Calculations on the reaction [C6H5N]H* + HfCl4 → [C6H5N]HfCl3* + HCl at a full inhibitor layer of aniline (bound by aniline + NH2* → C6H6N* + NH3; 3.8 per nm²), less one molecule per cell, on (001)-oriented monoclinic HfO2 with an aminated surface of 3.8 NH2 bridges and 3.8 OH bridges per nm² (slab cell with a surface area of 1.06 nm²) with optB88-vdW//r2SCAN+rVV10 (remark: not checked against measurements; from a constrained structure, not a true saddle; the slab has a lower form; the true top may be higher) yield a TS energy relative to separated reactants of -0.51 eV and an Ea from the adsorbed state of 1.29 eV.